We ran r2SCAN on WFeBa$_3$N$_5$ [C2/c, monoclinic] and found that its magnetic moment is 0.00 μB/atom.

When Sn$_2$InAs [Pmmn, orthorhombic] (start: HSE06) is calculated with G0W0 from HSE06 with spin-orbit coupling, the margin of the class by G0W0 is 0.20 eV, the inversion energy by G0W0 (negative if inverted) is -0.20 eV and the lasting inversion energy by G0W0 is -0.20 eV.

We ran r2SCAN on NiNb2N4 [P1] and found that its volume is 11.4 Å³/atom.

When CrSc$_3$C$_4$ [P6$_3$/mmc, hexagonal] is calculated with r2SCAN, the shear modulus is 101 GPa and the Young's modulus is 253 GPa.

We ran r2SCAN on LiBe$_3$O$_7$BC [P1, triclinic] and found that its computed band gap is 5.03 eV.

When a (100)-oriented BiAu$_2$Ba$_4$Sb surface [P4/mmm, tetragonal] is calculated with r²SCAN+rVV10, the surface energy is 0.61 J/m2.

We ran r²SCAN+rVV10 on PbCa$_2$Te$_3$ [I4/mmm, tetragonal] and found that its bulk modulus is 43 GPa.

When ZrCrCoO$_5$ [P2$_1$/c, monoclinic] is calculated with r²SCAN+U, the formation energy is -2.50 eV/atom.